DFT results

compound & case & method & remark & shortest Si–Ru bond length between adsorbate and surface [Å] & shortest H–Ru bond length between adsorbate and surface [Å] & length of the C–H bond in the adsorbed state [Å] & length of the C–Si bond in the adsorbed state [Å] & largest Si-H bond length inside the adsorbate [Å] \\
\hline
SiH2CH3 adsorbed on Ru/Si-terminated CsCl-type RuSi(110) precovered with 16.5 Ru per nm² & 0.97 nm² cell & rev-vdW-DF2 & the program warned about an electronic state & 2.37 & 1.68 & 1.10 & 1.88 & 1.80 \\